amorphous oxide with a metal composition of In:Ga:Zn = 4:1:1, O atom (bonded to 4 In; to 3 In without the defect; 2.55 Å from the defect) at interstitial H (charge -1; as a hydroxyl; nearest metals Zn at 2.3 Å, In at 2.6 Å, In at 2.6 Å, Zn at 2.9 Å and In at 3.0 Å) by LAK on r²SCAN geometries (remark: such values missed their lab check; a learned potential made the glass; it may ionize in a larger cell; metals trap two of the electrons, and in HSE06 such forms are almost never as stable as charge +1) => nuclear quadrupole coupling constant C_Q of ¹⁷O 2.70 MHz
amorphous In-Zn-O with In:Zn = 1:5, O atom (of a hydroxyl; neighbours Zn at 2.03 Å (which has 4 O), Zn at 2.04 Å (4 O), In at 2.42 Å (6 O); H at 1.001 Å; 1.0 Å from the defect) at interstitial H (charge -1; as a hydroxyl; nearest metals Zn at 2.4 Å, Zn at 2.4 Å, In at 2.6 Å, Zn at 2.7 Å and In at 2.9 Å) by LAK on r²SCAN geometries (remark: such values missed their lab check; a learned potential made the glass; it may ionize in a larger cell; metals trap two of the electrons, and in HSE06 such forms are almost never as stable as charge +1) => nuclear quadrupole coupling constant C_Q of ¹⁷O -3.93 MHz, electric field gradient asymmetry parameter 0.37